DFT results

When Cd4MnTe5 (space group I-4) is calculated with r2SCAN meta-GGA, the formation energy per atom is -0.6 eV atom⁻¹. We ran HSE06 hybrid DFT on F6 Mg1 Ti1 (space group R-3, #148) and found that its calculated smallest direct gap is 7.19 eV. We ran strained cells' stresses (r²SCAN) on Hg1 S4 Zn3 (space group Pmn2_1, #31) and found that its longitudinal elastic stiffness given to AMSET is 111 GPa. When Ge2 P3 Si1 (space group C2/m, #12) is calculated with r²SCAN+D4, the formation energy per atom is -0.1 eV atom⁻¹. When BiInO4 (space group P21/c) is calculated with r2SCAN meta-GGA, the lattice thermal conductivity along the most conductive direction at 300 K (BTE, r2SCAN) is 16.88 W/(m·K). When O8 Sr1 V3 (space group C2/c, #15) is calculated with r²SCAN+U (remark: the magnetic order is undecided), the total magnetic moment per atom is 0.1 μB/atom. When pyrochlore Lu2V2O7 (space group Fd-3m) is calculated with r2SCAN meta-GGA, the calculated energy band gap is 0.0 eV. When Al4 O7 Sr1 (space group C2/c, #15) is calculated with r2SCAN meta-GGA (remark: the crystal is unstable), the exothermicity of the reaction with ice is 0.49 eV per molecule. We ran DD-r²SCANH with spin-orbit coupling on Hg1 Mg2 S3 (space group Fdd2, #43) and found that its calculated energy band gap is 3.4 eV. When MnP-type PdSi (space group Pnma, #62) is calculated with r2SCAN meta-GGA, the degree of current spin polarization (negative when minority-spin dominated) is 0.00 %, the smallest principal plasma frequency is 4.98 eV, the maximum directional plasma frequency ω_p,max is 6.02 eV, the resistivity scaling figure of merit ρ_0 × λ is 14.0 10⁻¹⁶ Ω m², the ρλ figure of merit along the optimum axis is 11.2 10⁻¹⁶ Ω m² and the resistivity–mean free path product along the least favorable axis is 16.8 10⁻¹⁶ Ω m². When TlAgS (space group Pnma) is calculated with r²SCAN+rVV10, the V/N is 22 A^3/atom. When La2 Ni3 Si4 Zn1 (space group P-4m2, #115) is calculated with r2SCAN meta-GGA, the V/N is 17 A^3/atom. When La2MgIrO6 (space group P21/c) is calculated with r2SCAN meta-GGA, the V/N is 12 A^3/atom. When ZnIn2Te4 (space group I-4) (temperature: 600, bands: hse06, carriers: holes, doping: 19) is calculated with strained cells' levels (r²SCAN, without spin-orbit coupling), the hole deformation potential is 2.0 eV. When NiAs-type BeTe (space group P63/mmc) is calculated with r²SCAN+rVV10, the median-to-maximum ratio of the plasma frequencies along the three principal axes is 0.70, the planar-surface α_s is 57 %, the visible light transmittance of a film 10 nm thick is 15 %, the plasmonic figure of merit −ε′/ε″ at 633 nm is 0.00, the reflectivity at 633 nm is 50 % and the variation of reflectance R with polarisation at 633 nm is 0 points. We ran r2SCAN meta-GGA on Hf1 Pd6 Sn1 (space group Fm-3m, #225) and found that its line resistivity at 8 nm linewidth and 300 K (square cross-section, r2SCAN) is 54.4 micro-ohm cm.